Computed values

Pd<sub>3</sub>Ag<sub>2</sub>Pb in Cmmm was studied in PBEsol (remark: without LO-TO splitting), where its highest-frequency Γ mode without LO–TO splitting equals 185 cm-1.